DFT results

Formula & Space group & Case & Functional & Remark & Result \\
\hline
monoclinic ordered Hf0.5Zr0.5O2 & Pc & (Ti_Hf–Al_Zr) defect complex, an ordered alloy & HSE06 hybrid DFT & the host may rearrange around Al_Zr–Ti_Hf(+2); the host may rearrange around Al_Zr(+1) & pair binding energy ((Al_Zr-Ti_Hf) (q = +2) from Al_Zr (q = +1) + Ti_Hf (q = +1), positive = bound) 0.14 eV \\
alpha-quartz silica & P3221 & (V_Si–As_Si) defect complex & HSE06 hybrid DFT & As_Si–v_Si(-5) can rearrange into a lower defect; the host may rearrange around As_Si–v_Si(-5); As_Si–v_Si(-5) may not be converged; v_Si(-4) may not be converged & pair binding energy ((As_Si-V_Si) (q = -5) from As_Si (q = -1) + V_Si (q = -4), positive = bound) -0.90 eV \\
C & Fd-3m & Mg on C's site next to O on C's site & HSE06 hybrid DFT & - & pair binding energy ((Mg_C-O_C) (q = +2) from Mg_C (q = +1) + O_C (q = +1), positive = bound) 4.20 eV; pair binding energy ((Mg_C-O_C) (q = +1) from Mg_C (q = 0) + O_C (q = +1), positive = bound) 5.11 eV; pair binding energy ((Mg_C-O_C) (q = 0) from Mg_C (q = 0) + O_C (q = 0), positive = bound) 5.80 eV; pair binding energy ((Mg_C-O_C) (q = -1) from Mg_C (q = -1) + O_C (q = 0), positive = bound) 5.74 eV; pair binding energy ((Mg_C-O_C) (q = -2) from Mg_C (q = -2) + O_C (q = 0), positive = bound) 4.72 eV \\
β-Si3N4 & P63/m & P on Si's site next to Ti on Si's site & HSE06 hybrid DFT & some electrons of P_Si–Ti_Si(-3) may be the host's own & pair binding energy ((P_Si-Ti_Si) (q = -3) from P_Si (q = -2) + Ti_Si (q = -1), positive = bound) -0.01 eV \\